DFT results

We ran rev-vdW-DF2 on MoO$_{2}$Cl$_{2}$(ads) on Mo$_{3}$Si(110) with Si termination and found that its Mo–O bond length in the adsorbate is 2.06 Å.
When MoHOCl2 adsorbed on Mo(110) is calculated with rev-vdW-DF2 (remark: a pose with a barely broken bond is lower; some starts fell apart, so it may be short-lived), the Mo–O bond length in the adsorbate is 2.15 Å.
When MoOBr$_{3}$ adsorbed on the (110) facet of tetragonal-phase MoSi$_{2}$ terminated by molybdenum and silicon is calculated with rev-vdW-DF2, the Mo–O bond length in the adsorbate is 1.82 Å.
When MoOI4 adsorbed on Si-terminated Mo5Si3(110) is calculated with rev-vdW-DF2 (remark: some starts fell apart, so it may be short-lived), the Mo–O bond length in the adsorbate is 2.06 Å.
We ran rev-vdW-DF2 on MoO(NH$_{3}$)Cl adsorbed on the Mo/N-terminated (001) surface of β-Mo$_{2}$N and found that its Mo–O bond length in the adsorbate is 1.86 Å.